Calculated properties

SrCu2Sn2 in P4/nmm, tetragonal; DFT (r2SCAN); calculated VBM–CBM gap 0.0 eV